At the r2SCAN+rVV10 level, the (01-12) surface of beta-strontium cyanamide shows a valence band maximum below the vacuum level of 4.44 eV.
At the r²SCAN level, monoclinic Rb4Nb9O16 (Cm) shows a mass density of 5.81 g cm⁻³, an energy above the convex hull of competing phases of 30 meV atom⁻¹, an E_coh per atom of 6.15 eV atom⁻¹ and a D(E_F) of 0.19 per eV per atom.
At the r2SCAN+rVV10 level, orthorhombic Be3TeSe2 (Imm2) shows a B_0 of 73 GPa.
At the r2SCAN+U level, a neutral O monovacancy in tetragonal NiScAlO4 (P4122) (oxygen chemical potential at its upper limit) shows an E_f of 6.29 eV.
According to a search for surface states (r2SCAN), monoclinic ordered In0.5Al0.5P (Cm) (remark: may differ on a face or cut of like energy) has a calculated extent of unoccupied surface states into the band gap of 0.14 eV, a calculated intrusion of filled surface bands into the bulk gap of 0.00 eV and a calculated total extent of surface states into the band gap of 0.14 eV.
According to r²SCAN, rhombohedral Lu3Bi13O24 (R3) has a net magnetization of 0.00 μ_B/atom.
According to r²SCAN, AcRh (Pnma) has an elongation of the Wulff shape of 1.08, a flatness of the minimum-surface-energy crystal shape of 1.08, an area fraction of the dominant facet family in the Wulff shape of 35 %, a surface energy weighted by Wulff facet area fractions of 0.86 J/m2, a nanoparticle formation energy (size 5 nm) of -0.491 eV atom⁻¹ and a Wulff crystal sphericity of 0.92.
According to r2SCAN+rVV10, the (111) surface of orthorhombic Hf3Ge2As4 (Pnma) has an E_vac − E_F of 4.37 eV.
According to LDA, tetragonal ScZrNi (P4/mbm) (compare: structure) has a volume V calculated within the local density approximation (LDA) of 17.30 A^3/atom, an energy of formation ΔE_f (DFT-LDA) of -0.314 eV atom⁻¹ and a highest LDA on-site magnetic moment of 0.00 Bohr magnetons.
At the a fit to the RPA's screening (on r2SCAN's bands) level, hexagonal Th3Sb2F6 (P-62m) shows a range-separation parameter of the model dielectric function of 1.26 Å⁻¹.
According to r²SCAN, hexagonal TiTaN2 (P63/mmc) has a B_0 of 315 GPa.
According to LDA, trigonal IrPd11Au4Sn10Sb6 (P-3m1) has a shear elastic modulus of 34 GPa and an elastic modulus of 94 GPa.
At the r²SCAN level, monoclinic Ni2SiP3 (P21) shows an enthalpy of formation of -0.28 eV atom⁻¹.
At the r²SCAN level, the (010) surface of monoclinic Sr6Sn2O (P21/c) shows a surface energy per unit area of 0.49 J/m2.
According to r²SCAN, the (001) surface of monoclinic MgZnGaS3Cl (Pm) has a surface energy per unit area of 0.05 J/m2.
According to r2SCAN+rVV10, tetragonal Cs10Mg7Zn3As10 (P-4m2) has a net magnetization of 0.00 μ_B/atom.
According to r²SCAN, monoclinic ZnGa17N18 (Cm) has an enthalpy of formation of -0.58 eV atom⁻¹.
At the r²SCAN level, ScHf5Pd16Si7 (P4/mmm) shows an enthalpy of formation of -0.82 eV atom⁻¹.
According to RPBE, the (010) surface of triclinic Lu7ZrNiCuGe6 (P-1) has a N adsorption energy (RPBE) of -0.81 eV.
At the r2SCAN+rVV10 level, monoclinic V2WMo2O12 (P21/c) shows a volume per atom of 16.0 A^3/atom.
At the r²SCAN level, tetragonal Ag2AlBSe4 (I-4) shows a net magnetization of 0.00 μ_B/atom.
According to r²SCAN, the (100) surface of Nb16Co16AlGe12Si3 (I-43m) (no spin) has a surface energy per unit area of 2.67 J/m2.
At the r²SCAN level, rhombohedral Yb4Al2Sb2Se3 (R-3m) (remark: with spin-orbit coupling) shows an energy above the convex hull of competing phases of 53 meV atom⁻¹.
According to r²SCAN, TlRh2O4 (Fd-3m) has an enthalpy of formation of -0.85 eV atom⁻¹.
At the r²SCAN level, rhombohedral TlIn2Ga2O6(AsO4) (R-3) shows a volume per atom of 11.9 A^3/atom.
According to band alignment in G0W0 (on r2SCAN's bands), the (10-11) surface of hexagonal Rb4Lu3BiO8 (P63/mmc) (remark: a learned potential puts a cut that couldn't be used 0.07 J/m² lower) has a G0W0 ionization potential of the most stable surface of 4.78 eV and an EA (G0W0) of 0.34 eV.
At the r²SCAN level, Ba3MgSi2O8 (Fd-3) shows a volume per atom of 16.7 A^3/atom.
According to HSE06, tetragonal YMgInS4 (P4122) has a calculated band gap E_g of 3.37 eV.
According to r²SCAN, Y2HfN3 (P63/mmc) has a shear elastic modulus of 131 GPa and an elastic modulus of 323 GPa.
According to HSE06, cubic OsSeS (P213) has a calculated band gap E_g of 0.60 eV.
At the r²SCAN level, weberite-type La3TaO7 shows a net magnetization of 0.00 μ_B/atom.
At the r²SCAN level, Bi3GeVMoO12 (P2) shows a volume per atom of 13.4 A^3/atom.